[a learned potential, on a structure that the potential relaxed and DFT didn't] PrSnN (C2/m): volume after relaxation with a machine-learning interatomic potential instead of DFT = 20.82 Å³/atom, MLIP formation energy (MLIP-relaxed structure, no DFT relaxation) = -0.807 eV/atom, MLIP energy above competing phases (MLIP-relaxed structure, no DFT relaxation) = 234 meV/atom